Simulation summary

[r²SCAN] Ca2MgTeO6 (C2/m): mean Ca–neighbor distance (12 nearest neighbors) = 2.765 angstrom
[r²SCAN] Sr3CaAu4Sb4 (Fmm2): mean Ca–neighbor distance (12 nearest neighbors) = 3.494 angstrom
[GGA-PBEsol] BaCaP2As2 (P-1, #2): mean Ca–neighbor distance (12 nearest neighbors) = 3.331 angstrom